DFT results

Molybdenum at an interstitial site (Mo(i)) in 4H-SiC (most stable geometry for each charge state) was studied in r2SCAN (remark: not checked against measurements), where its lowest eigenvalue of the elastic dipole tensor in charge state +1, with the Fermi level at the VBM (positive for lattice expansion) equals 11.4 eV, its intermediate principal value of the elastic dipole tensor (positive = expansive) for charge state +1, Fermi level at the VBM equals 26.6 eV and its maximum principal elastic dipole, charge +1, EF − E_VBM = 0 (positive for expansion) equals 26.6 eV.
Within PBEsol, interstitial Al in monoclinic HfO2 [P21/c] (in the lowest form on its migration path) (remark: not checked against measurements) is found to have a lowest eigenvalue of the elastic dipole tensor in charge state +3, with the Fermi level at the VBM (positive for lattice expansion) of -3.5 eV, an intermediate principal value of the elastic dipole tensor (positive = expansive) for charge state +3, Fermi level at the VBM of 7.7 eV and a maximum principal elastic dipole, charge +3, EF − E_VBM = 0 (positive for expansion) of 19.0 eV.
Within r2SCAN, B on Al's site next to a vacancy of Al in wurtzite AlN [P63mc] (in its lowest form at each charge) (remark: not checked against measurements) is found to have a lowest eigenvalue of the elastic dipole tensor in charge state -2, with the Fermi level at the VBM (positive for lattice expansion) of -20.3 eV, an intermediate principal value of the elastic dipole tensor (positive = expansive) for charge state -2, Fermi level at the VBM of -0.4 eV and a maximum principal elastic dipole, charge -2, EF − E_VBM = 0 (positive for expansion) of 4.3 eV.
The complex formed by a substitutional gallium impurity and a substitutional gallium impurity (GaSi–GaSi) in diamond cubic Si [No. 227] (most stable geometry for each charge state) was studied in DD-r2SCAN, where its lowest eigenvalue of the elastic dipole tensor in charge state -1, with the Fermi level at the VBM (positive for lattice expansion) equals -0.8 eV, its intermediate principal value of the elastic dipole tensor (positive = expansive) for charge state -1, Fermi level at the VBM equals 6.4 eV and its maximum principal elastic dipole, charge -1, EF − E_VBM = 0 (positive for expansion) equals 6.4 eV.
Mg on Al's site next to interstitial H in theta-Al2O3 [C2/m] (in its lowest form at each charge) was studied in HSEsol (remark: the supercell may bias an open shell's anisotropy; not checked against measurements), where its lowest eigenvalue of the elastic dipole tensor in charge state +1, with the Fermi level at the VBM (positive for lattice expansion) equals 2.3 eV, its intermediate principal value of the elastic dipole tensor (positive = expansive) for charge state +1, Fermi level at the VBM equals 11.2 eV and its maximum principal elastic dipole, charge +1, EF − E_VBM = 0 (positive for expansion) equals 14.8 eV.